First-principles data

At the r2SCAN level, a neutral vacant Te site (VTe) (site 2 of 4) in monoclinic CsTe4 [P2_1/c] (40-atom cell, Cs-rich) shows an energy of formation of 0.0 eV.